{"compound": "Cs3H2F", "space_group": "Immm", "method": "HISS+SOC", "computed lowest direct band-gap energy E_dir [eV]": 4.204, "directionally averaged hole effective mass (harmonic mean) [m₀]": 1.224}
{"compound": "GaAs", "space_group": "P4_2/mnm", "system": "(100) facet, 13.8 Å film", "method": "HSEsol", "computed lowest direct band-gap energy E_dir [eV]": 1.593, "lab value": "bulk GaAs (F-43m): band gap = 1.42 eV (298 K, direct)"}
{"compound": "GaBNP", "space_group": "P3m1", "system": "(11-20) facet, 4.8 Å film", "method": "HSE", "computed lowest direct band-gap energy E_dir [eV]": 2.294}
{"compound": "CoAsO4", "space_group": "C2/m", "system": "two-dimensional crystal, 4 layers", "method": "sX-LDA", "computed lowest direct band-gap energy E_dir [eV]": 5.222}
{"compound": "Zn4CdSSe4", "space_group": "I-4m2", "system": "(100) facet, 8.0 Å film", "method": "HSE12", "computed lowest direct band-gap energy E_dir [eV]": 2.927}
{"compound": "CdSe", "space_group": "P4_2/mnm", "system": "(001) facet, 6.5 Å film", "method": "HSE", "computed lowest direct band-gap energy E_dir [eV]": 2.231, "lab value": "bulk CdSe (wurtzite, P63mc): band gap = 1.73 eV"}
{"compound": "NbTaO5", "space_group": "P2_1/m", "system": "(010) facet, 5.7 Å film", "method": "HSE06@PBE", "computed lowest direct band-gap energy E_dir [eV]": 4.516}
{"compound": "AlIn2P3", "space_group": "Cm", "method": "HSE12", "computed lowest direct band-gap energy E_dir [eV]": 2.436}
{"compound": "Zn2CdO3", "space_group": "Cc", "system": "(010) facet, 10.1 Å film", "method": "HISS", "computed lowest direct band-gap energy E_dir [eV]": 2.879}
{"compound": "Ag2HgGeS3Se", "space_group": "Cm", "system": "(010) surface, 7.9 Å film", "method": "HSE", "computed lowest direct band-gap energy E_dir [eV]": 2.486}
{"compound": "K3H2F", "space_group": "Immm", "system": "(100) facet, 3.9 Å film", "method": "r²SCAN+rVV10", "computed lowest direct band-gap energy E_dir [eV]": 3.525}
{"compound": "Hg2CdS3", "space_group": "Cmc2_1", "system": "(100) facet, 12.4 Å film", "method": "HSE", "computed lowest direct band-gap energy E_dir [eV]": 1.946}